diamond cubic Si (Fd-3m), Nb on Si's site, charge 0, spin 1/2, about D2d symmetry, nucleus: Si with 4 Si at 2.35 to 2.36 Å, 3.84 Å from the atom with the most spin, mean of 4 alike by DD-PBE0 on HSE06 geometries (remark: the isotropic part lacks core polarization) -> isotropic ²⁹Si hyperfine coupling a -1.23 MHz, axial ²⁹Si hyperfine coupling b (A∥ = a + 2b) 0.21 MHz
β-Si₃N₄, defect pair of boron incorporated on the silicon sublattice and boron incorporated on the silicon sublattice (BSi–BSi), charge -1, spin 1/2, about Cs symmetry, nucleus: Si with 4 N at 1.73 to 1.76 Å, 3.28 Å from the atom with the most spin, mean of 4 alike by HSE06 hybrid DFT (remark: the isotropic part lacks core polarization) -> isotropic ²⁹Si hyperfine coupling a 2.73 MHz, axial ²⁹Si hyperfine coupling b (A∥ = a + 2b) -0.55 MHz